## tungsten substituting for gallium together with added hydrogen near the amorphous Al2O3/amorphous InGa3Zn2O8 interface, 6.3 angstroms inside the InGa3Zn2O8 (amorphous) from interface 1
HSE06 results
remark: one site in one model; shallow levels aren't counted; includes a wider rearrangement of the stack
stable charge state at the a-InGa3Zn2O8 VBM: 4 e
thermodynamically stable charge state for E_F at the a-InGa3Zn2O8 CBM: 3 e

## bixbyite diindium trioxide, Rh_In center, In position of site symmetry S6, charge state 0, defect density 1E20/cm³
PBEsol (partly with r2SCAN force constants) + T-matrix and Boltzmann transport results
remark: the same calculation in r2SCAN missed its lab check
lattice thermal conductivity at 300 K with defect scattering from the mass difference only: 12.8 W/(m K)
lattice thermal conductivity at 300 K with defect scattering from force-constant changes only: 12.3 W/(m K)

## elemental silicon in Fd-3m, tensile axis ∥ [221], all other σ_ij = 0
HSE06 on r2SCAN geometries results
remark: the same calculation in r2SCAN missed its lab check
ideal tensile strength estimated at the r2SCAN peak strain: 23.4 GPa

## one Ni atom on free-standing pristine monolayer 1H-WSe2, at 6% biaxial tension, relaxed adsorption geometry
r2SCAN+rVV10 results
QTAIM charge of Ni: -0.06 e
local magnetic moment on the Ni atom from Hirshfeld partitioning: 0.00 Bohr magnetons
total magnetisation: 0 Bohr magnetons
shortest Ni-Se distance: 2.34 Å
shortest Ni-W distance: 2.36 Å